Simulation summary

| Compound | Symmetry | Method | Result |
|---|---|---|---|
| CsFePaN3 | P21/m | r2SCAN meta-GGA | cell volume per atom 20.5 A^3/atom |
| Sr2Ir3AgGa4 | P-4m2 | r2SCAN meta-GGA | ⟨q_Bader⟩(Sr) 1.42 e; ⟨q_Bader⟩(Ir) -1.34 e; ⟨q_Bader⟩(Ag) -0.32 e; ⟨q_Bader⟩(Ga) 0.38 e |
| RbAs4O6F | P6/mmm | r2SCAN+rVV10 shifted to the HSE06 gap | photon energy at which the direct absorption coefficient reaches 1 μm⁻¹ 4.83 eV; calculated E_onset − Eg 0.18 eV; photon energy at which the direct absorption coefficient reaches 10 μm⁻¹ 4.85 eV; optical absorption coefficient for vertical transitions at a wavelength of 589 nm 0.00 per μm; theoretical maximum power conversion efficiency of a 0.5 μm thick solar cell from direct absorption 0.0 % |
| K3HBrCl | P21/m | r2SCAN+rVV10 | ΔE(VB1–VB2) 0.00 eV |
| Ag2Zn2F7 | P-1 | r2SCAN shifted to the HSE06 gap | calculated E_onset − Eg 0.07 eV; photon energy at which the direct absorption coefficient reaches 10 μm⁻¹ 0.94 eV; optical absorption coefficient for vertical transitions at a wavelength of 589 nm 2.7 per μm; theoretical maximum power conversion efficiency of a 0.5 μm thick solar cell from direct absorption 22.5 % |
| BaYbAsBr | R3m | r2SCAN+rVV10 | μ_Yb 0.06 Bohr magnetons |
| CaAu2Al | Pnma | r2SCAN meta-GGA | cell volume per atom 20.4 A^3/atom |
| BaLaPt2As2 | P-3m1 | r2SCAN meta-GGA | average atomic basin volume of barium from Bader analysis 26.1 Å³; average atomic basin volume of lanthanum from Bader analysis 20.9 Å³; average atomic basin volume of platinum from Bader analysis 26.0 Å³; average atomic basin volume of arsenic from Bader analysis 23.5 Å³ |
| TlIn(CO3)2 | C2/c | r2SCAN meta-GGA | second-order elastic constant C11 103 GPa; second-order elastic constant C12 79.7 GPa; second-order elastic constant C13 29.3 GPa; second-order elastic constant C22 142 GPa; second-order elastic constant C23 22.1 GPa; second-order elastic constant C33 69.4 GPa |
| CaSnB | P-6m2 | r2SCAN meta-GGA | hyperbolic window width 0.07 eV; mean interband ε″ (800–2500 nm) 4.2 |
| HfTi2NiPd3As4 | Pm | r2SCAN meta-GGA | average atomic basin volume of hafnium from Bader analysis 13.3 Å³; average atomic basin volume of titanium from Bader analysis 10.6 Å³; average atomic basin volume of nickel from Bader analysis 12.7 Å³; average atomic basin volume of palladium from Bader analysis 18.0 Å³; average atomic basin volume of arsenic from Bader analysis 20.4 Å³ |
| Yb2NpO6 | P42/mnm | r2SCAN meta-GGA | ΔHf -3.31 eV per atom |
| Na3Fe2PdO6 | C2/m | r2SCAN+U | EFG Vzz (Fe) 3.71 ×10²¹ V/m²; η of the EFG at Fe 0.59 |
| Tl3Mg2US6 | C2/m | r2SCAN meta-GGA | net spin moment 0.00 μ_B/atom |
| C24H22N8O8Zn | P-1 | r2SCAN+rVV10 | hole effective mass along the a axis 3.0 m_0 |
| Sc3AlO6 | Cmc21 | r2SCAN shifted to the HSE06 gap | photon energy at which the direct absorption coefficient reaches 1 μm⁻¹ 6.14 eV; calculated E_onset − Eg 0.15 eV; photon energy at which the direct absorption coefficient reaches 10 μm⁻¹ 6.34 eV; optical absorption coefficient for vertical transitions at a wavelength of 589 nm 0.00 per μm; theoretical maximum power conversion efficiency of a 0.5 μm thick solar cell from direct absorption 0.0 % |